Simulation summary

## FO<sub>4</sub>PV in No. 2, neutral P vacancy, pure-element reservoirs, 28-atom supercell
r2SCAN+rVV10 results
E<sub>f</sub>: 8.36 eV

## Hf<sub>2</sub>N<sub>3</sub>Ti in No. 11
hybrid DFT (HSE06) results
N(E) within ~0.4 eV of E<sub>F</sub>: 0.284 states/eV per atom

## ordered Mg<sub>0.2</sub>Zn<sub>0.8</sub>Pt(110) in No. 123, 8.1 Å thick
DFT-PBEsol results
N(E) within ~0.2 eV of E<sub>F</sub>: 0.370 states/eV per atom

## NNbO<sub>3</sub>Zr in No. 4
DFT (r2SCAN) results
V/N: 11.3 Å³ per atom